First-principles data

A F–H defect pair (Fᵢ–Hᵢ) in m-ZrO₂ (charge -1, spin 1/2, about C1 symmetry, nucleus: Zr with 7 O at 2.06 to 2.23 Å, 3.42 Å from the atom with the most spin) was studied in r2SCAN on HSE06 geometries (remark: not checked against measurements; this charge is never the stable one), where its quadrupole coupling eQVzz/h of ⁹¹Zr equals -25.9 MHz.